Calculated properties

Compound; Symmetry; System; Theory; Remark; Result
a-SiO2 with a surface OH coverage of 4.1 per nm²; -; "reaction C4H10O3P* + H* → C4H10 + HO3P* at a full inhibitor layer of butylphosphonic acid (bound by BuPO3H2 + OH* → PC4H10O3* + H2O; 3.4 per nm²), 1.45 nm² surface unit cell"; transition-state theory on ωB97M-V//r2SCAN+rVV10; "r2SCAN+rVV10 missed its lab check on layers' densities and losses; one patch of a glass that a learned potential made; the slab has a lower form; with estimated vibrations"; lg(k_forward/s⁻¹) at 250 °C -20.2
a-In-Zn-O (cation ratio In:Zn = 1:3); -; "O atom (bonded to 4 Zn; 2.87 Å from the defect) at interstitial H (charge +1; as a hydroxyl; nearest metals Zn at 2.3 Å, Zn at 2.4 Å, Zn at 2.5 Å, Zn at 2.6 Å and Zn at 2.7 Å)"; LAK on r2SCAN geometries; "such values missed their lab check; a learned potential made the glass"; C_Q(¹⁷O) 1.42 MHz
AlH2Cp adsorbed on Al/Co-terminated CoAl(110); -; -; rev-vdW-DF2; -; "internal Al-C bond length of the adsorbate 2.19 angstrom; longest intra-adsorbate Al-H bond length 1.97 angstrom"
unsupported 5-cation-layer (111) slab cleaved from ferroelectric o-HfO2 (Pca21); -; polarization along c, H2O adsorbed on both sides, 5 per side per 45 Å² surface cell; r2SCAN on r2SCAN+rVV10 geometries; "not checked against measurements; some molecules are loosely bound and turn easily; sensitive to the arrangement of H"; ΔE_vac (P+ surface minus P− surface) -3.21 eV
Nb(CO)* dissociation to Nb* + CO* over Si-terminated NbSi2(10-12); -; -; harmonic transition-state theory on RPBE//rev-vdW-DF2; the surface itself rearranges; "log₁₀ of the forward rate constant kf (s⁻¹) at 200 °C 8.2; log₁₀ of the forward rate constant kf (s⁻¹) at 300 °C 9.1; log₁₀ of the forward rate constant kf (s⁻¹) at 400 °C 9.8; base-10 logarithm of the per-site reverse rate constant in s⁻¹ at 300 °C and unit coverages 10.2"
heavily boron-doped SiGe (F-43m, 1.5×10²¹ dopant atoms/cm³ on 6.25% of the germanium sites); -; long-range-ordered alloy, regularly spaced neutral dopants, constrained to the pristine r2SCAN cell, no SO coupling; TASK on r2SCAN geometries; not checked against measurements; free holes per dopant 1
clean Si(100)-p(2×2) with buckled dimers; -; BCl3 adsorbed, 1.18 nm² surface unit cell; r2SCAN+rVV10; -; "shortest distance from the molecule's B to the surface's Si 2.09 angstrom; maximum B-Cl bond elongation upon adsorption 8 %"
VCoB3; Cmcm; r2SCAN-relaxed structure, c < a < b; r²SCAN; -; "ballistic conductance per unit area across the (001) plane 0.653 ×10¹⁵ S/m²; ballistic conductance per unit area across the (100) plane 0.631 ×10¹⁵ S/m²; ballistic conductance per unit area across the (010) plane 0.337 ×10¹⁵ S/m²; ballistic conductance per unit area across the (110) plane 0.624 ×10¹⁵ S/m²; ballistic conductance per unit area across the (101) plane 0.616 ×10¹⁵ S/m²; ballistic conductance per unit area across the (011) plane 0.646 ×10¹⁵ S/m²"
the gas-phase dissociation PF2Br⁺ → PF2 + Br⁺; -; -; ωB97M-V//ωB97X-D3(BJ); not checked against measurements; ΔE of dissociation at 0 K 4.23 eV
reactant complex of the gas-phase oxidative addition Mo(CH2CHCH2)Cp(CO) + SiH4 → MoH(CH2CHCH2)(SiH3)Cp(CO); -; singlet state; ωB97X-D3(BJ); -; "silicon–hydrogen distance for the bond that the reaction cleaves 1.48 angstrom; Si–H Mayer BO (bond cleaved in the reaction) 0.95; molybdenum–silicon distance for the bond that the reaction forms 4.74 angstrom; Mayer bond order for the molybdenum–silicon bond established in the course of the reaction 0.00; molybdenum–hydrogen distance for the bond that the reaction forms 4.13 angstrom; Mayer bond order for the molybdenum–hydrogen bond established in the course of the reaction 0.00"
gaseous ZnCl(OH); -; name: chloro(hydroxo)zinc; CCSD(T)//ωB97X-D3(BJ); not checked against measurements; "IP_vert 11.45 eV; first adiabatic ionization energy 11.19 eV; electron affinity E(optimized neutral) − E(optimized anion) 0.62 eV; anion VDE 2.09 eV"
H2O/2OH defect from one additional water molecule in amorphous In-Ga-Zn-O (cation composition 4:1:1); -; at a site beside a void where it rests at charge 0 as two hydroxyls, with O bonded to In at 2.29 Å, In at 2.30 Å, In at 2.36 Å, and O bonded to In at 2.16 Å, In at 2.26 Å, In at 2.29 Å; r²SCAN; "a learned potential made the glass; not checked against measurements, and a related check on crystals missed; one site in one model; includes a lasting rearrangement of the glass"; dissociation energy ΔE_diss (intact molecule → two hydroxyls) -0.46 eV
clean cobalt (0001) surface; -; reaction EtSH → SEt* + H* (dissociative adsorption), surface cell area 0.84 nm²; RPBE//r2SCAN+rVV10; not checked against measurements; "adsorption energy prior to reaction, negative for binding -0.35 eV; E_rxn (product vs. separated reactants) -1.11 eV; E_rxn at the most stable site found (product vs. separated reactants) -1.24 eV"
In-doped wurtzite GaN with In on 33.3% of cation sites; -; (0001) film, equibiaxial strain -3%, one SQS realization, cell contents Ga32In16N48; r2SCAN+rVV10; this method missed its lab check; "εxx^∞ (x ⊥ c) 5.91; electronic dielectric constant along [0001] 6.37"
gas-phase dissociative ionization e⁻ + BH2(OSiMe3) → BH(OSiMe3) + H⁺ + 2 e⁻; -; -; PBE0-D3(BJ)//ωB97X-D3(BJ); not checked against measurements; thermochemical threshold Eth(0 K) 17.80 eV
NiSi2; Fm-3m; slip by [100] on (001), between atomic planes 1.31 Å apart, under 3% compressive strain along the plane's normal, counting the work against that constant stress; r²SCAN; -; modulus of the Burgers vector for this slip 5.386 angstrom